crystal & method & bulk elastic modulus [GPa] \\
\hline
B27 titanium monosilicide & DFT-r2SCAN & 155 \\